Computed values

Calculations on CH3C(CH)CC(CH2)CH3 on the (10-11) surface of ruthenium with RPBE//rev-vdW-DF2 (remark: the same calculation in rev-vdW-DF2 missed its lab check) yield a formation energy relative to CH4(g) and H2(g) of 6.82 eV. Calculations on CHC adsorbed on Rh(111) with a precoverage of 4.0 CO nm⁻² (A = 1.01 nm²) with RPBE//rev-vdW-DF2 (remark: the same calculation in rev-vdW-DF2 missed its lab check on clean surfaces) yield a formation energy relative to CH4(g) and H2(g) of 3.33 eV and an E_ads − E_ads(clean surface), positive if weaker of 0.12 eV. With DD-PBE0, we obtain for interstitial Cl in amorphous InGaZnO4 of low density (4.75 g/cm³) (at a site where it rests at charge -1 as a chloride ion, with Cl bonded to Zn at 2.28 Å, In at 2.83 Å, In at 2.98 Å, Fermi level at the conduction band minimum, against ½Cl2) (remark: a learned potential made the glass; not checked against measurements; one site in one model) a formation energy in charge state -1 of -2.59 eV. Calculations on CH2C(CH)O on the (111) surface of iridium with r²SCAN+rVV10//rev-vdW-DF2 (remark: the same calculation in rev-vdW-DF2 missed its lab check) yield a formation energy w.r.t. CH4(g) + H2O(g) + H2(g) of 3.51 eV. With RPBE//rev-vdW-DF2, we obtain for NH2 adsorbed on Mo(110) with a precoverage of 1.8 CH2CHCH2 nm⁻² (A = 1.12 nm²) (remark: the same calculation in rev-vdW-DF2 missed its lab check on clean surfaces) a formation energy relative to NH3(g) and H2(g) of -0.68 eV and an E_ads − E_ads(clean surface), positive if weaker of 0.06 eV. With r²SCAN+rVV10//rev-vdW-DF2, we obtain for atomic Al adsorbed on Al-terminated θ-CuAl2(001) precovered with 8.2 N per nm² (A = 1.46 nm²) (remark: the same calculation in rev-vdW-DF2 missed its lab check on clean surfaces; the surface itself rearranges; the layer rearranges into a higher form than its reference, and a lower one may exist; an adsorbed atom has sunk below the surface; the search may have missed a lower arrangement of the layer; may include a further rebuilding of the surface) an E_f vs. bulk Al of -0.45 eV and an E_ads − E_ads(clean surface), positive if weaker of -0.62 eV. Calculations on SiClF adsorbed on Ni/Si-terminated NiSi(010) (axes b < a < c) with RPBE//rev-vdW-DF2 (remark: the same calculation in rev-vdW-DF2 missed its lab check) yield a formation energy ΔEf with respect to gaseous HF, SiH4, HCl and H2 of -2.32 eV.